DFT results

Q: What does r²SCAN shifted to the HSE06 gap give for Ba₃SrNb₂O₉ (space group P3̄m1, No. 164)?
A: The refractive index at long wavelengths is 2.03, the electronic permittivity is 4.14, the refractive index at 589 nm is 2.08, the birefringence at long wavelengths is 0.039, the birefringence at 589 nm is 0.043 and the Abbe number is 30.

Task: estimate the r2SCAN result for Sr₃Ir₄Al₄ (space group I4̄3m, No. 217).
Answer: quadrupole coupling size (Al) 14.0 MHz and highest NQR line (Al) 4.20 MHz

Task: estimate the r2SCAN result for CoRh₆Pd (space group C2/m, No. 12).
Answer: mean Bader basin volume (Co) 10.1 Å³, mean Bader basin volume (Rh) 14.1 Å³ and mean Bader basin volume (Pd) 14.0 Å³

Task: estimate the r²SCAN+U result for SrLaNiTaO₆ (space group F4̄3m, No. 216).
Answer: Neel temperature 34 K, mean field temperature 47 K, Curie Weiss temperature -49 K, magnon bandwidth 12 meV and fastest magnon speed 8.6 km/s